Calculated properties

SmOBr [P4/nmm, no. 129]
functional: HSE06
high-frequency relative permittivity: 4.07
real part of the refractive index: 2.02
birefringence: 0.103
sub-gap reflectivity R: 0.114
electronic polarizability: 7.41 Å³ per formula unit

TlGaCl₄ [Pnma, no. 62]
functional: r2SCAN and r2SCAN+rVV10
remark: has imaginary modes
high-frequency relative permittivity: 3.15
real part of the refractive index: 1.77
birefringence: 0.054
sub-gap reflectivity R: 0.078
electronic polarizability: 17.0 Å³ per formula unit
max. polar LO freq.: 401 cm⁻¹

PbBeF4 [Pnma]
functional: r2SCAN and r2SCAN+rVV10
remark: has imaginary modes
high-frequency relative permittivity: 2.58
real part of the refractive index: 1.61
birefringence: 0.016
sub-gap reflectivity R: 0.054
electronic polarizability: 6.72 Å³ per formula unit
max. polar LO freq.: 965 cm⁻¹
experiment: PbBeF4 (phase not stated): refractive index = 1.612 (at 589 nm, least principal value)

SrSnO3 [R-3c]
functional: r2SCAN
remark: has imaginary modes
high-frequency relative permittivity: 3.96
ε_0 − ε_∞: 16.6
real part of the refractive index: 1.99
birefringence: 0.024
sub-gap reflectivity R: 0.110
electronic polarizability: 7.87 Å³ per formula unit

Ni(VO)₂(PO₄)₂·4H₂O [I4/m, no. 87]
functional: r2SCAN+U and HSE06
high-frequency relative permittivity: 2.82
ε_0 − ε_∞: 2.98
real part of the refractive index: 1.68
birefringence: 0.004
sub-gap reflectivity R: 0.064
electronic polarizability: 23.3 Å³ per formula unit

Na₂Co(SeO₄)₂·2H₂O [P1̄, no. 2]
functional: r2SCAN+U and HSE06
high-frequency relative permittivity: 2.65
ε_0 − ε_∞: 4.51
real part of the refractive index: 1.63
birefringence: 0.055
sub-gap reflectivity R: 0.057
electronic polarizability: 17.3 Å³ per formula unit

MgZnSe₂ [P4̄m2, no. 115]
functional: HSE06
high-frequency relative permittivity: 5.07
real part of the refractive index: 2.25
birefringence: 0.024
sub-gap reflectivity R: 0.148
electronic polarizability: 13.3 Å³ per formula unit

GeNb₂O₆ [R3, no. 146]
functional: r2SCAN
high-frequency relative permittivity: 5.21
ε_0 − ε_∞: 36.5
real part of the refractive index: 2.28
birefringence: 0.037
sub-gap reflectivity R: 0.153
electronic polarizability: 17.1 Å³ per formula unit